{"compound": "hydrogenated amorphous silicon nitride (SiN:H) with 20% H (modelled as Si44N62H26)", "system": "reaction Si-N + H2 → Si-H + H-N of one molecule with one Si-N bond, at one 1.8 Å bond picked as typical, with the attacked Si bonded to 4 N, and the leaving N to 3 Si at angles of 113° and 140° to the bond", "method": "r²SCAN+rVV10", "remark": "this method missed its lab check on reaction energies; the glass is a bond-switching model", "overall reaction energy from the free gas molecule and guest-free glass to the product (negative if downhill) [eV]": 1.29}
{"compound": "epitaxial Mo film lattice-matched in plane to single-layer WSe2", "system": "3 monolayers", "method": "r²SCAN+rVV10", "work function Φ [eV]": 3.90, "nearest-neighbour distance between first-layer atoms and substrate Se atoms [Å]": 2.60, "net Bader charge per atom of the first layer [e]": 0.17, "magnitude of the Hirshfeld spin moment per top-layer atom [Bohr magnetons]": 0.00, "d-band center of the topmost atomic layer (E_F = 0) [eV]": 0.15}
{"compound": "Si(100)-(2×1), NH2 + H on every dimer, non-alternating (all NH2 on the same side of the dimer row)", "system": "reaction N-H* + Hf(NEtMe)4 → N-Hf(NEtMe)3* + HNEtMe (first ligand exchange), periodic surface cell, 1.18 nm²", "method": "transition-state theory on rev-vdW-DF2//r²SCAN+rVV10", "remark": "r2SCAN+rVV10 missed its lab check on barriers; crowded by its periodic images", "log10 of the rate constant in s⁻¹ from the adsorbed state at 100 °C": 8.8, "log10 of the rate constant in s⁻¹ from the adsorbed state at 200 °C": 9.6, "log10 of the rate constant in s⁻¹ from the adsorbed state at 300 °C": 10.1, "log10 of the rate constant in s⁻¹ from the adsorbed state at 400 °C": 10.5}
{"compound": "Sb substituting for Si at the coincidence interface of tetragonal WSi2(110) with Si-terminated 3C-SiC(111)", "system": "substituting at the most open Si lattice site, areal density one solute per 0.71 nm², 4:9 cell matching, rotation angle 0.2°, SiC in-plane strains of -1.7% and -2.5%", "method": "r2SCAN", "remark": "not checked against measurements; an idealized interface, with no sites tried inside the SiC", "E_seg relative to a substitutional site in bulk WSi2 (negative if bound) [eV]": -1.71}